DFT results

formula	space group	case	functional	remark	result
tetragonal strontium tungstate	-	(101) facet, film thickness 4.9 Å	MACE-MPA-0 (machine-learned potential)	-	E<sub>surf</sub> 0.51 J/m^2
PdPtSe<sub>2</sub>Te<sub>2</sub>	Pc, monoclinic	P<sub>Te</sub> (next to 1 Pd, 2 Pt and 1 Se), on 1 of 8 sublattice sites	HSE06	doubtful: it includes the strain energy of another functional's geometry	substitution energy E<sub>sub</sub> -0.22 eV
CsSbSn	P6<sub>3</sub>mc, hexagonal	(11-20) facet, film thickness 4.5 Å	WC	-	CBM depth below vacuum 1.72 eV
Br<sub>2</sub>CoH<sub>4</sub>O<sub>2</sub>	C2/m, monoclinic	O<sub>i</sub><sup>0</sup>, 27-atom supercell	SOGGA11-X	doubtful	calculated max. energy gap near E<sub>F</sub> 6.501 eV
CuAuPdY3Mg3	P3, #143	V_Y⁰ defect, relative to the pure elements, supercell of 27 atoms	SCAN+rVV10	doubtful: it includes the strain energy of another functional's geometry	defect formation energy 3.16 eV
MnNi5	Cmmm	-	MEAM (force field)	without LO-TO splitting	highest-frequency Γ mode without LO–TO splitting 317 cm-1
BiInNi<sub>2</sub>	P-6m2, hexagonal	In<sub>Bi</sub><sup>0</sup> (site 1 of 2), 36-atom supercell	optB86b-vdW	-	N(E) within ~0.4 eV of E<sub>F</sub> 0.653 states/eV per atom
MgZnV2O6	Amm2	-	HSE06	-	calculated E<sub>gap</sub> 3.72 eV